First-principles data

tetragonal Au₅MgGe in P4/mmm by r2SCAN meta-GGA -> C_abs/V of a small sphere in water (400–700 nm) 20 μm²/μm³, C_abs/V of a small sphere in water (700–1350 nm) 2.4 μm²/μm³
hexagonal GaIr₃Zr₂ in P6₃/mmc by r2SCAN meta-GGA -> closest Ir–Ga contact distance 2.53 angstrom, closest Zr–Ir contact distance 2.87 angstrom
monoclinic Ag₃KPo₂ in C2/m by r2SCAN+rVV10 -> d_NN(Ag–Ag) 2.81 angstrom, closest Ag–Po contact distance 2.84 angstrom, closest K–Po contact distance 3.61 angstrom
monoclinic Bi₂La₄PN₂ in C2/m by r2SCAN+rVV10 -> ε_1 at 633 nm 9.3, imaginary relative permittivity (2nk) at 633 nm 4.2
trigonal Y₂Cs₂Te₃Se in P3m1 by r2SCAN+rVV10 -> ab-plane hole mass 0.42 mₑ
orthorhombic AlY₂B₂ in Cmmm by r2SCAN meta-GGA -> lightness in the CIE L*a*b* color space 73, CIELAB a* (+ red, − green) -1, yellowness (b*) -2, CIELAB chroma C* 2
triclinic C₆H₉O₉P₃ in P1̄ by r2SCAN+rVV10 -> formation energy relative to the convex hull 86 meV/atom, cohesive energy E_c 4.89 eV per atom, calculated density 1.97 g/cm^3
trigonal PuNp₂Rb₃Te₆ in P3̄1m by HSE06 hybrid DFT -> computed band gap E_g 2.0 eV
monoclinic BeAgCl₃ in P2₁/c by r2SCAN + SOC -> VB spin splitting 0.00 meV, spin-splitting coefficient α_VB 0.00 eV Å, conduction-band spin splitting 0.00 meV, spin-splitting parameter α of the conduction band 0.00 eV Å
tetragonal Zn₄Au₅Ag in P4/mmm by r2SCAN meta-GGA (remark: metallic, and in good metals electrons carry most of the heat) -> B/G 6.39, longitudinal wave speed c_L 3.38 km s⁻¹, transverse speed of sound 1.22 km s⁻¹, average sound speed v_avg 1.38 km s⁻¹, θ_Debye 163 K, minimal lattice thermal conductivity (k_min) 0.51 W m⁻¹ K⁻¹
orthorhombic Zn₆Au₅Ag in Cmmm by r2SCAN meta-GGA -> free-carrier plasma frequency 8.49 eV, √⟨v_F²⟩ 13.6 ×10⁵ m/s, ρλ 9.57 ×10⁻¹⁶ Ω m², minimum plasma energy ħω_p 8.30 eV, maximum plasma frequency 8.75 eV, product of resistivity and electron mean free path along the most favourable axis 9.07 ×10⁻¹⁶ Ω m²
Sr2Pd3InGa4 in P-4m2 by r2SCAN meta-GGA -> lightness in the CIE L*a*b* color space 83, CIELAB a* (+ red, − green) -1, yellowness (b*) 6, CIELAB chroma C* 6